| Compound | Space group | System | Theory | Remark | Result | experimental value |
|---|---|---|---|---|---|---|
| Tc4NbTa3 | Im-3m, No. 229 | (111) surface | r2SCAN meta-GGA | - | γ_surf 3.46 J m⁻² | - |
| Cu2CdGeO4 | Pmn21 | - | HSE06 hybrid DFT | - | V/N 12.9 Å^3/atom | - |
| CuPN2 | I-42d | (213) surface | r2SCAN+rVV10 | may be polar | γ_surf 1.88 J m⁻² | - |
| Al6Zn8Cu3Yb2 | R-3m, No. 166 | - | r2SCAN meta-GGA | - | V/N 15.5 Å^3/atom | - |
| Au2MgO4 | I41/a, No. 88 | - | HSE06 hybrid DFT | - | theoretical smallest direct band-gap energy E_g,dir 3.10 eV; ρ 9.63 g/cm^3; formation energy with respect to competing phases 54 meV/atom | - |
| Al5Ga2P5S3 | Pmc21, No. 26 | (210) surface | r2SCAN meta-GGA | perhaps lowered by a distortion | γ_surf 0.67 J m⁻² | - |
| CaLa2CeN4 | C2/m | - | HSE06 hybrid DFT | - | theoretical smallest direct band-gap energy E_g,dir 1.69 eV | - |
| Ba3TeO6 | P21/c | - | an optimally tuned hybrid with spin-orbit coupling | - | theoretical energy gap 5.92 eV | - |
| VRe4N3 | P-6m2 | - | r2SCAN, with independent particles | - | film extinction coefficient at 365 nm 2.79; n_film(365 nm) 3.90 | - |
| Sr7Sn3O2 | Cmmm | - | r2SCAN, for the best-conducting or the mean polarisation | above a zero of ε1 at 0.59 eV that is too damped to count | lowest plasmon energy (best-conducting or mean polarization) 8.09 eV | - |
| Ti2AgLaO6 | R32, No. 155 | wavelength: 193 | HSE06 hybrid DFT | - | HSE06 refractive index at 193 nm 2.35; Δn at 193 nm (HSE06 bands) 0.021 | - |
| Pd3BiTe2 | P63/mmc, No. 194 | (10-13) surface | r2SCAN+rVV10 | - | γ_surf 0.77 J m⁻² | - |
| CuHgSeI | Pmma | - | HSE06+D3 | - | theoretical energy gap 1.88 eV | - |
| Cd2LaNaTe2S2 | R-3m, No. 166 | - | r2SCAN+rVV10 | - | net spin moment 0.00 μB per atom | - |
| Ag3TlS2 | P-3m1, No. 164 | - | r2SCAN meta-GGA | - | formation energy per atom -0.17 eV atom⁻¹ | Ag3TlS2 (phase not stated): formation enthalpy = -118 kJ/mol (298 K, EMF) |
| Bi2Sb | I4/mmm, No. 139 | (105) surface | r2SCAN+rVV10 | - | work function Φ 4.13 eV | - |